Computed values

When Ga4SbAs3 in P-43m (element: Sb) is calculated with PBEsol, harmonic, the DFT-PBEsol per-axis ⟨u²⟩^(1/2) of Sb at T = 298 K is 0.0939 angstrom.